{"formula": "bixbyite yttrium oxide", "case": "aluminum replacing yttrium, charge +1, spin 1/2, on the Y site with 6 O at a mean 2.28 Å, about C1 symmetry, nucleus: Y with 6 O at 2.23 to 2.39 Å, 2.23 Å from the atom with the most spin", "xc": "HSE", "remark": "the isotropic part lacks core polarization", "A_iso(⁸⁹Y) [MHz]": 9.08, "A_dip(⁸⁹Y) (A∥ = A_iso + 2A_dip) [MHz]": 0.21}